Computed values

## gas-phase reaction BH2(OH) → BH + H2O
transition-state theory on CCSD(T)//PBE0-D3(BJ) results
remark: not checked against measurements
log10 of the high-pressure-limit rate constant in s⁻¹ at 200 °C: -38.3
log10 of the high-pressure-limit rate constant in s⁻¹ at 300 °C: -29.2
log10 of the high-pressure-limit rate constant in s⁻¹ at 400 °C: -22.7

## the gas-phase reaction Hf(nBu)Cl3 → HfHCl3 + C4H8, C4H8: 1-butene
transition-state theory on ωB97M(2)//PBE0-D3(BJ) results
remark: not checked against measurements; the saddle lies below the separated products
log10 of the high-pressure-limit rate constant in s⁻¹ at 200 °C: -0.3
log10 of the high-pressure-limit rate constant in s⁻¹ at 300 °C: 2.0
log10 of the high-pressure-limit rate constant in s⁻¹ at 400 °C: 3.7

## gas-phase reaction W(NtBu)2H(NMe2) → W(NtBu)2 + HNMe2
transition-state theory on r2SCAN-D4//PBE0-D3(BJ) results
remark: not checked against measurements; the saddle lies below the separated products
log10 of the high-pressure-limit rate constant in s⁻¹ at 200 °C: -19.0
log10 of the high-pressure-limit rate constant in s⁻¹ at 300 °C: -12.4
log10 of the high-pressure-limit rate constant in s⁻¹ at 400 °C: -7.8

## the gas-phase reaction PEt3 → PHEt2 + C2H4
transition-state theory on ωB97M(2)//PBE0-D3(BJ) results
remark: not checked against measurements
log10 of the high-pressure-limit rate constant in s⁻¹ at 200 °C: -20.8
log10 of the high-pressure-limit rate constant in s⁻¹ at 300 °C: -14.7
log10 of the high-pressure-limit rate constant in s⁻¹ at 400 °C: -10.5

## the gas-phase reaction PH2(OH) → PH + H2O
transition-state theory on ωB97M(2)//PBE0-D3(BJ) results
remark: not checked against measurements; the products need a change of spin
log10 of the high-pressure-limit rate constant in s⁻¹ at 200 °C: -16.9
log10 of the high-pressure-limit rate constant in s⁻¹ at 300 °C: -11.6
log10 of the high-pressure-limit rate constant in s⁻¹ at 400 °C: -7.8

## gas-phase reaction Pb(OEt)2 → PbH(OEt) + MeCHO
transition-state theory on ωB97M(2)//PBE0-D3(BJ) results
remark: not checked against measurements; the saddle lies below the separated products
log10 of the high-pressure-limit rate constant in s⁻¹ at 200 °C: 0.3
log10 of the high-pressure-limit rate constant in s⁻¹ at 300 °C: 2.6
log10 of the high-pressure-limit rate constant in s⁻¹ at 400 °C: 4.3

## gas-phase reaction GaH2(NiPr2) → GaH2(NHiPr) + propene
transition-state theory on CCSD(T)//PBE0-D3(BJ) results
remark: not checked against measurements
log10 of the high-pressure-limit rate constant in s⁻¹ at 200 °C: -19.0
log10 of the high-pressure-limit rate constant in s⁻¹ at 300 °C: -13.3
log10 of the high-pressure-limit rate constant in s⁻¹ at 400 °C: -9.3

## the gas-phase reaction Y(OtBu)3 → Y(OH)(OtBu)2 + Me2C=CH2
transition-state theory on PBE0-D3(BJ) results
remark: not checked against measurements
log10 of the high-pressure-limit rate constant in s⁻¹ at 200 °C: -16.8
log10 of the high-pressure-limit rate constant in s⁻¹ at 300 °C: -11.5
log10 of the high-pressure-limit rate constant in s⁻¹ at 400 °C: -7.9

## gas-phase reaction In(OtBu) → In(OH) + Me2C=CH2
transition-state theory on ωB97M(2)//PBE0-D3(BJ) results
remark: not checked against measurements
log10 of the high-pressure-limit rate constant in s⁻¹ at 200 °C: -15.0
log10 of the high-pressure-limit rate constant in s⁻¹ at 300 °C: -10.0
log10 of the high-pressure-limit rate constant in s⁻¹ at 400 °C: -6.4

## gas-phase reaction BMe2(NHiPr) → BMe2(NH2) + propene
transition-state theory on CCSD(T)//PBE0-D3(BJ) results
remark: not checked against measurements
log10 of the high-pressure-limit rate constant in s⁻¹ at 200 °C: -25.5
log10 of the high-pressure-limit rate constant in s⁻¹ at 300 °C: -18.6
log10 of the high-pressure-limit rate constant in s⁻¹ at 400 °C: -13.7

## gas-phase reaction InH3 → InH + H2
transition-state theory on ωB97M-V//PBE0-D3(BJ) results
remark: not checked against measurements
log10 of the high-pressure-limit rate constant in s⁻¹ at 200 °C: -11.7
log10 of the high-pressure-limit rate constant in s⁻¹ at 300 °C: -7.2
log10 of the high-pressure-limit rate constant in s⁻¹ at 400 °C: -4.0

## gas-phase reaction Ti(iPr)4 → TiH(iPr)3 + propene
transition-state theory on PBE0-D3(BJ) results
remark: not checked against measurements; the saddle lies below the separated products
log10 of the high-pressure-limit rate constant in s⁻¹ at 200 °C: -1.1
log10 of the high-pressure-limit rate constant in s⁻¹ at 300 °C: 1.4
log10 of the high-pressure-limit rate constant in s⁻¹ at 400 °C: 3.2

## the gas-phase reaction Y(NHMe)3 → YH(NHMe)2 + HN=CH2
transition-state theory on CCSD(T)//PBE0-D3(BJ) results
remark: not checked against measurements; the saddle lies below the separated products
log10 of the high-pressure-limit rate constant in s⁻¹ at 200 °C: -4.1
log10 of the high-pressure-limit rate constant in s⁻¹ at 300 °C: -0.2
log10 of the high-pressure-limit rate constant in s⁻¹ at 400 °C: 2.5

## gas-phase reaction Ge(NiPr2)4 → GeH(NiPr2)3 + iPrN=CMe2
transition-state theory on ωB97M-V//PBE0-D3(BJ) results
remark: not checked against measurements
log10 of the high-pressure-limit rate constant in s⁻¹ at 200 °C: -16.9
log10 of the high-pressure-limit rate constant in s⁻¹ at 300 °C: -11.6
log10 of the high-pressure-limit rate constant in s⁻¹ at 400 °C: -7.9

## the gas-phase reaction HfCp(OiPr)3 → HfCpH(OiPr)2 + Me2CO
transition-state theory on ωB97M-V//PBE0-D3(BJ) results
remark: not checked against measurements; the saddle lies below the separated products
log10 of the high-pressure-limit rate constant in s⁻¹ at 200 °C: -7.8
log10 of the high-pressure-limit rate constant in s⁻¹ at 300 °C: -4.0
log10 of the high-pressure-limit rate constant in s⁻¹ at 400 °C: -1.4

## the gas-phase reaction TaF4(OiPr) → TaF4(OH) + propene
transition-state theory on CCSD(T)//PBE0-D3(BJ) results
remark: not checked against measurements
log10 of the high-pressure-limit rate constant in s⁻¹ at 200 °C: -7.6
log10 of the high-pressure-limit rate constant in s⁻¹ at 300 °C: -3.9
log10 of the high-pressure-limit rate constant in s⁻¹ at 400 °C: -1.4

## gas-phase reaction GeH3(OMe) → GeH2 + MeOH
transition-state theory on ωB97M(2)//PBE0-D3(BJ) results
remark: not checked against measurements
log10 of the high-pressure-limit rate constant in s⁻¹ at 200 °C: -13.0
log10 of the high-pressure-limit rate constant in s⁻¹ at 300 °C: -8.4
log10 of the high-pressure-limit rate constant in s⁻¹ at 400 °C: -5.1

## the gas-phase reaction SnH3(OH) → SnH2 + H2O
transition-state theory on ωB97M(2)//PBE0-D3(BJ) results
remark: not checked against measurements
log10 of the high-pressure-limit rate constant in s⁻¹ at 200 °C: -10.1
log10 of the high-pressure-limit rate constant in s⁻¹ at 300 °C: -6.0
log10 of the high-pressure-limit rate constant in s⁻¹ at 400 °C: -3.1

## the gas-phase reaction SiF3(OEt) → SiHF3 + MeCHO
transition-state theory on PBE0-D3(BJ) results
remark: not checked against measurements
log10 of the high-pressure-limit rate constant in s⁻¹ at 200 °C: -19.9
log10 of the high-pressure-limit rate constant in s⁻¹ at 300 °C: -14.1
log10 of the high-pressure-limit rate constant in s⁻¹ at 400 °C: -9.9

## gas-phase reaction Bi(OMe)3 → BiH(OMe)2 + HCHO
transition-state theory on r2SCAN-D4//PBE0-D3(BJ) results
remark: not checked against measurements
log10 of the high-pressure-limit rate constant in s⁻¹ at 200 °C: -3.7
log10 of the high-pressure-limit rate constant in s⁻¹ at 300 °C: -0.7
log10 of the high-pressure-limit rate constant in s⁻¹ at 400 °C: 1.4

## the gas-phase reaction V(OEt)4 → V(OH)(OEt)3 + C2H4
transition-state theory on r2SCAN-D4//PBE0-D3(BJ) results
remark: not checked against measurements
log10 of the high-pressure-limit rate constant in s⁻¹ at 200 °C: -12.1
log10 of the high-pressure-limit rate constant in s⁻¹ at 300 °C: -7.6
log10 of the high-pressure-limit rate constant in s⁻¹ at 400 °C: -4.4

## the gas-phase reaction Y(OiPr)3 → Y(OH)(OiPr)2 + propene
transition-state theory on r2SCAN-D4//PBE0-D3(BJ) results
remark: not checked against measurements
log10 of the high-pressure-limit rate constant in s⁻¹ at 200 °C: -16.2
log10 of the high-pressure-limit rate constant in s⁻¹ at 300 °C: -11.1
log10 of the high-pressure-limit rate constant in s⁻¹ at 400 °C: -7.4

## gas-phase reaction InH2(NMe2) → InH + HNMe2
transition-state theory on ωB97M-V//PBE0-D3(BJ) results
remark: not checked against measurements
log10 of the high-pressure-limit rate constant in s⁻¹ at 200 °C: -9.5
log10 of the high-pressure-limit rate constant in s⁻¹ at 300 °C: -5.4
log10 of the high-pressure-limit rate constant in s⁻¹ at 400 °C: -2.5

## gas-phase reaction TiCp(OMe)3 → TiCpH(OMe)2 + HCHO
transition-state theory on PBE0-D3(BJ) results
remark: not checked against measurements
log10 of the high-pressure-limit rate constant in s⁻¹ at 200 °C: -12.3
log10 of the high-pressure-limit rate constant in s⁻¹ at 300 °C: -7.9
log10 of the high-pressure-limit rate constant in s⁻¹ at 400 °C: -4.8

## gas-phase reaction SiF3(NEt2) → SiF3(NHEt) + C2H4
transition-state theory on r2SCAN-D4//PBE0-D3(BJ) results
remark: not checked against measurements
log10 of the high-pressure-limit rate constant in s⁻¹ at 200 °C: -18.2
log10 of the high-pressure-limit rate constant in s⁻¹ at 300 °C: -12.7
log10 of the high-pressure-limit rate constant in s⁻¹ at 400 °C: -8.7

## gas-phase reaction InH2(NHtBu) → InH + tBuNH2
transition-state theory on r2SCAN-D4//PBE0-D3(BJ) results
remark: not checked against measurements
log10 of the high-pressure-limit rate constant in s⁻¹ at 200 °C: -6.2
log10 of the high-pressure-limit rate constant in s⁻¹ at 300 °C: -2.8
log10 of the high-pressure-limit rate constant in s⁻¹ at 400 °C: -0.4

## gas-phase reaction AsH2(nPr) → AsH + C3H8
transition-state theory on CCSD(T)//PBE0-D3(BJ) results
remark: not checked against measurements; the products need a change of spin
log10 of the high-pressure-limit rate constant in s⁻¹ at 200 °C: -9.2
log10 of the high-pressure-limit rate constant in s⁻¹ at 300 °C: -5.2
log10 of the high-pressure-limit rate constant in s⁻¹ at 400 °C: -2.4

## gas-phase reaction Sc(iPr)3 → ScH(iPr)2 + propene
transition-state theory on ωB97M-V//PBE0-D3(BJ) results
remark: not checked against measurements; the saddle lies below the separated products
log10 of the high-pressure-limit rate constant in s⁻¹ at 200 °C: 4.8
log10 of the high-pressure-limit rate constant in s⁻¹ at 300 °C: 6.2
log10 of the high-pressure-limit rate constant in s⁻¹ at 400 °C: 7.2

## the gas-phase reaction ZnH(OEt) → ZnH2 + MeCHO
transition-state theory on ωB97M-V//PBE0-D3(BJ) results
remark: not checked against measurements
log10 of the high-pressure-limit rate constant in s⁻¹ at 200 °C: -2.6
log10 of the high-pressure-limit rate constant in s⁻¹ at 300 °C: 0.2
log10 of the high-pressure-limit rate constant in s⁻¹ at 400 °C: 2.2

## the gas-phase reaction TaF4(OiPr) → TaHF4 + Me2CO
transition-state theory on ωB97M(2)//ωB97M-V results
remark: not checked against measurements; the saddle lies below the separated products
log10 of the high-pressure-limit rate constant in s⁻¹ at 200 °C: -6.0
log10 of the high-pressure-limit rate constant in s⁻¹ at 300 °C: -2.8
log10 of the high-pressure-limit rate constant in s⁻¹ at 400 °C: -0.5

## the gas-phase reaction Mg(NHMe)2 → MgH(NHMe) + HN=CH2
transition-state theory on ωB97M-V//PBE0-D3(BJ) results
remark: not checked against measurements; the saddle lies below the separated products
log10 of the high-pressure-limit rate constant in s⁻¹ at 200 °C: -2.1
log10 of the high-pressure-limit rate constant in s⁻¹ at 300 °C: 0.6
log10 of the high-pressure-limit rate constant in s⁻¹ at 400 °C: 2.5

## gas-phase reaction SiH2Br2 → SiBr2 + H2
transition-state theory on CCSD(T)//PBE0-D3(BJ) results
remark: not checked against measurements
log10 of the high-pressure-limit rate constant in s⁻¹ at 200 °C: -18.8
log10 of the high-pressure-limit rate constant in s⁻¹ at 300 °C: -13.1
log10 of the high-pressure-limit rate constant in s⁻¹ at 400 °C: -9.1